DFT results

We ran ωB97M-V/SMD//B3LYP-D4 on the first-TS structure for aqueous H2O2 etching of the Ge-O bond in Ge(OGeH3)(OH)2-OGeH3, modelling GeO2, with the O-O bond of H2O2 intact (3 further explicit waters, etchant at 1 mol/L, associative path; at this point: Ge-O forms and H transfer) and found that its Ge-O Wiberg bond order (bond to the leaving group) is 0.71, its intrinsic atomic orbital charge on the central Ge is 1.70 e, its intrinsic atomic orbital charge on the leaving O is -0.92 e and its Ge-O Wiberg bond order (forming bond) is 0.39.
We ran ωB97M-V/SMD//B3LYP-D4 on the second intermediate in the aqueous cleavage of the Ge-O bond of Ge(SiH3)3-OH (a cluster model of SiGe) by F⁻ (3 further explicit waters, etchant at 1 mol/L, associative path; at this point: adduct) and found that its Ge-O Wiberg bond order (bond to the leaving group) is 0.19, its intrinsic atomic orbital charge on the central Ge is 0.36 e, its intrinsic atomic orbital charge on the leaving O is -0.81 e and its Ge-F Wiberg bond order (new bond) is 0.46.
When the second transition state in the aqueous cleavage of the Ge-O bond of Ge(OH)-OGeOH (a cluster model of GeO) by OH⁻ (3 further explicit waters, etchant at 1 mol/L, associative path; at this point: 2 H transfers) is calculated with ωB97M-V/SMD//B3LYP-D4, the Ge-O Wiberg bond order (bond to the leaving group) is 0.45, the intrinsic atomic orbital charge on the central Ge is 0.78 e and the intrinsic atomic orbital charge on the leaving O is -0.79 e.
When the first transition state in the aqueous cleavage of the Ge-O bond of Ge(OH)3-OSiH3 (a cluster model of SiGe's oxide) by acid hydrolysis with H3O⁺ (no further explicit waters, etchant at 1 mol/L, associative path; at this point: Ge-O forms and H transfer) is calculated with ωB97M-V/SMD//B3LYP-D4, the Ge-O Wiberg bond order (bond to the leaving group) is 0.47, the intrinsic atomic orbital charge on the central Ge is 1.79 e, the intrinsic atomic orbital charge on the leaving O is -0.78 e and the Ge-O Wiberg bond order (forming bond) is 0.23.
When the second transition state in the aqueous cleavage of the Ge-O bond of Ge(OH)3-OGe(OH)3 (a cluster model of GeO2) by HF (2 further explicit waters, etchant at 1 mol/L, associative path; at this point: H transfer) is calculated with ωB97M-V/SMD//B3LYP-D4, the Ge-O Wiberg bond order (bond to the leaving group) is 0.47, the intrinsic atomic orbital charge on the central Ge is 1.77 e and the intrinsic atomic orbital charge on the leaving O is -0.87 e.
When the third transition state in the aqueous cleavage of the Ge-O bond of Ge(OH)3-OSiH3 (a cluster model of SiGe's oxide) by water (4 further explicit waters, in pure water, associative path; at this point: H transfer) is calculated with ωB97M-V/SMD//B3LYP-D4, the Ge-O Wiberg bond order (bond to the leaving group) is 0.40, the intrinsic atomic orbital charge on the central Ge is 1.73 e and the intrinsic atomic orbital charge on the leaving O is -0.89 e.